Calculated properties

Ga6P3Sb2As(100) (C2), 6.1 Å film by DFT-PBE → ionization potential (IP) 5.11 eV
wurtzite InN (P63mc), zinc atom occupying an indium lattice site, 1 in 18 by DFT-PBE → substitution energy 1.34 eV
AlGa4AsP3Sb (Cm) by DFT-PBEsol → E_form -0.33 eV/atom
Pb2Mg2SSe3 (P1), neutral selenium-on-sulfur antisite defect (next to 2 Mg and 4 Pb), 32-atom cell, from the pure elements by DFT (LDA) (remark: doubtful: it includes the strain energy of another functional's geometry) → defect formation enthalpy ΔHf 0.22 eV
WNb2CN2 (Amm2) by PET-OMat-S (machine-learned potential) → bulk modulus B 332 GPa
In3AlN4 (P3m1) by PBE+D3 → theoretical largest spacing between adjacent energy levels near the Fermi level 0.286 eV, theoretical energy gap between occupied and unoccupied states 0.286 eV
GeSiN2O(010) (Cm), 9.0 Å film by DFT-PBE → theoretical direct band gap 1.830 eV
Ge3Si3N8 (Pm) by DFT-r2SCAN → mean Ge–neighbor distance (4 nearest neighbors) 1.827 Å